r2SCAN meta-GGA run on Sr4Nb5O15 (C2/m) finished: magnetic moment = 0.00 Bohr magnetons per atom
r2SCAN meta-GGA run on cubic FeBe2Si (Fm-3m) finished: magnetic moment = 0.00 Bohr magnetons per atom
r2SCAN meta-GGA run on rhombohedral Nb2Fe3Co (R-3m) finished: magnetic moment = 1.56 Bohr magnetons per atom
r2SCAN+U run on rhombohedral NaCo(CO3)2 (R-3) finished: magnetic moment = 0.00 Bohr magnetons per atom
r2SCAN+rVV10 run on triclinic Mo2Te3 (P-1) finished: magnetic moment = 0.00 Bohr magnetons per atom
r2SCAN meta-GGA run on tetragonal Ni3Cu (I4/mmm) finished: magnetic moment = 0.48 Bohr magnetons per atom
r2SCAN meta-GGA run on NiAs-type CoSe (P63/mmc) finished: magnetic moment = 0.70 Bohr magnetons per atom
r2SCAN meta-GGA run on MnMo2O7 (C2/c) finished: magnetic moment = 0.00 Bohr magnetons per atom
r2SCAN meta-GGA run on trigonal MnFeGe (P-3m1) finished: magnetic moment = 0.56 Bohr magnetons per atom
r2SCAN meta-GGA run on orthorhombic Mn2TeO6 (Pbcn) finished: magnetic moment = 0.00 Bohr magnetons per atom
r2SCAN+rVV10 run on rhombohedral CuAl2SbO6 (R3) finished: magnetic moment = 0.00 Bohr magnetons per atom
r2SCAN meta-GGA run on triclinic YAu3O3 (P1) finished: magnetic moment = 0.01 Bohr magnetons per atom